First-principles data

| compound | space group | system | functional | remark | result |
|---|---|---|---|---|---|
| amorphous InGaZnO4 (a-InGaZnO4) | - | O atom (neighbours Zn at 2.02 Å (which has 4 O), In at 2.13 Å (5 O), In at 2.14 Å (6 O), In at 2.27 Å (6 O)), defect-free, quenched sample 2 | DFT-r2SCAN | not checked against measurements; a learned potential made the glass | initial-state O 1s binding-energy shift (relative to its element's mean in the defect-free film) 0.25 eV |
| (101)-oriented α-cristobalite SiO2 with a single-silanol surface concentration of 4.9 × 10¹⁴ cm⁻² | - | Al atom (in AlCl2; bonded to 2 Cl, and to 2 O of the surface) of the adsorbed product of the step O-H* + AlCl3 → O-AlCl2* + HCl, coverage 0.61 per nm² | PBEsol ΔSCF on r2SCAN+rVV10 geometries | not checked against measurements; the product may have lower forms | core-level Al 2p3/2 binding-energy shift (relative to Al bonded to 3 Cl in gaseous AlCl3) -1.64 eV |
| Ru | P63/mmc | free-standing 1.07 nm thick (0001) film, 5 atomic layers, with 7.9 O atoms/nm² adsorbed in an ordered layer on the top face | DFT-r2SCAN | - | relaxed interlayer spacing (layers 1 and 2 from the top) 2.115 Å; relaxed interlayer spacing (layers 2 and 3 from the top) 2.162 Å; relaxed interlayer spacing (layers 3 and 4 from the top) 2.139 Å |
| elemental silicon-I | - | point defect I_Si, charge +1, no free-carrier scattering | PBEsol (partly with r2SCAN force constants) + T-matrix and Boltzmann transport | the same calculation in r2SCAN missed its lab check on dopants that give free carriers; rough, as its electronic state depends on the k-points | threshold defect concentration (lowering the lattice thermal conductivity at 300 K by 10%) 1.6e+18 cm⁻³; threshold defect concentration (lowering the lattice thermal conductivity at 300 K by 50%) 4e+19 cm⁻³ |
| monoclinic hafnium(IV) oxide | P21/c | point defect N_O, on the O site with 3 Hf neighbours at a mean 2.08 Å, net spin 1 μB at charge +4 and 0 μB at charge +3, in a metastable form at charge +4 | HISS | it has rearranged away from the named sites; one charge is never the lowest (negative U); such values missed their lab check | emission width at 0 K (electron capture at charge +4) 0.60 eV |
| Mo(111) slab with a single Si-for-Mo substitution at 0.7 Å depth | - | - | rev-vdW-DF2 | this method missed its lab check on pure metals | substitution energy (Si taken from solid Si, Mo returned to solid Mo) -1.14 eV; segregation energy (from the like site 5.2 Å deep, negative if this site is favored) -1.05 eV |